Calculated properties

Within r2SCAN, YAgTe₂ (yttrium silver telluride) (P4̄2₁m) is found to have a r2SCAN high-frequency relative permittivity of 9.74. Within r2SCAN, SrLuMgGa₂Se₆F (P312) is found to have a r2SCAN high-frequency relative permittivity of 5.27. Ca₄SnSe₂S₃ (Cmcm) was studied in r2SCAN, where its r2SCAN high-frequency relative permittivity equals 9.19. silver aluminate (Pna2₁) was studied in r2SCAN, where its r2SCAN high-frequency relative permittivity equals 3.84. Si4B4O7N4H2 (C2) was studied in r2SCAN, where its r2SCAN high-frequency relative permittivity equals 2.65. Within r2SCAN, ScIn(BO₃)₂ (R3̄) is found to have a r2SCAN high-frequency relative permittivity of 3.54. Within r2SCAN, La₂SmO₃I₃ (Cmme) is found to have a r2SCAN high-frequency relative permittivity of 4.28. Within r2SCAN, Mg3ZnO4 (I4/mmm) is found to have a r2SCAN high-frequency relative permittivity of 3.41.